## vanadium on Mo's site beside a vacancy of S in free-standing monolayer 2H-MoS2
HSE06 hybrid DFT results
remark: such sites, shapes and spins missed their lab check
distance from the V atom to its nearest neighbour, S (charge -1): 2.29 Å
Bader charge of the V atom (charge -1): 1.39 e
distance from the V atom to its nearest neighbour, S (charge -2): 2.31 Å
Bader charge of the V atom (charge -2): 1.39 e